Simulation summary

compound	system	functional	zero-point energy [eV]
gaseous SrCp2	name: bis(cyclopentadienyl)strontium	ωB97X-D3(BJ)	4.536